[vdW-DF-cx] RhPO5 (C2/c), neutral P self-interstitial (P_i), 28-site supercell: density of states within about 0.4 eV of the Fermi energy = 0.292 states/eV per atom, spin polarization near the Fermi level = -2.63 %, net μ_spin per cell = 0.534 Bohr magnetons, largest on-site spin moment = 0.259 Bohr magnetons
[r²SCAN] MnAl3 (Fmmm): density of states within about 0.4 eV of the Fermi energy = 0.282 states/eV per atom, spin polarization near the Fermi level = 32.82 %, VRH shear modulus G = 85.53 GPa, E_VRH = 207.8 GPa, largest on-site spin moment = 2.263 Bohr magnetons, Poisson's ratio from the Hill-averaged bulk and shear moduli = 0.215